- Ca6Ag16N in Im-3m, r2SCAN structure: HSE06 + Boltzmann transport with a constant mean free path (remark: not checked against measurements) orbital magnetoresistance with the field perpendicular to the current (three-axis average, field × mean free path = 100 T nm) 10 %, orbital magnetoresistance with the field perpendicular to the current (three-axis average, field × mean free path = 1000 T nm) 140 %, longitudinal orbital MR (three-axis average, field × mean free path = 100 T nm) 6.9 %, longitudinal orbital MR (three-axis average, field × mean free path = 1000 T nm) 60 %
- diamond-cubic germanium in Fd-3m, Ag_{Ge} center, M_tot = 1 μ_B at q = 0, M_tot = 2 μ_B at q = -1: r²SCAN (remark: the spin is unsure; depends on the cell's size) configuration coordinate displacement ΔQ for the 0/-1 transition 1.93 amu^½ Å, max. atomic displacement, 0/-1 0.07 angstrom
- non-crystalline HfAl2O5, reaction Hf-O + H2O → Hf-OH + H-O of one molecule with one Hf-O bond, for a single typical 2 Å bond, target Hf 7-fold coordinated by O, leaving O attached to 1 Al and 2 Hf at 103° and 121° to the bond: r²SCAN on r²SCAN+rVV10 geometries (remark: not checked against measurements; a learned potential made the glass; the search is unsure in glasses with a metal) encounter complex energy relative to the infinitely separated molecule and glass 0.33 eV
- amorphous Ga-Zn oxide (Ga:Zn = 1:1), O atom (neighbours Ga at 1.83 Å (which has 4 O), Zn at 1.94 Å (4 O), Zn at 2.02 Å (4 O); 3.4 Å from the defect) at an O vacancy (charge 0; the missing O was bonded to 1 Ga and 3 Zn; nearest metals Ga at 1.6 Å, Zn at 1.8 Å, Zn at 2.5 Å, Zn at 2.7 Å and Ga at 3.6 Å): LAK ΔSCF on r²SCAN geometries (remark: not checked against measurements; a learned potential made the glass) E_B(O 1s) − ⟨E_B(O 1s, defect-free film)⟩ -1.14 eV